Q: What does DFT (r2SCAN) give for Rh₅MoSc₂B₂ (P4/mbm)?
A: The colour CIELAB (L*) is 76, the colour CIELAB (a*) is 1, the colour CIELAB (b*) is -3 and the colour CIELAB (C*) is 3.

Q: What does DFT (r2SCAN) give for SrOs4Sb12 (Im-3)?
A: The colour CIELAB (L*) is 75, the colour CIELAB (a*) is 2, the colour CIELAB (b*) is -2 and the colour CIELAB (C*) is 2.

Task: estimate the DFT (r2SCAN) result for Rh₃V (P6₃/mmc).
Answer: colour CIELAB (L*) 89, colour CIELAB (a*) 0.00, colour CIELAB (b*) 0.00 and colour CIELAB (C*) 0.00

Q: What does DFT (r2SCAN) give for Sn₈CuY₄ (Pmm2)?
A: The colour CIELAB (L*) is 79, the colour CIELAB (a*) is 0.00, the colour CIELAB (b*) is 1 and the colour CIELAB (C*) is 1.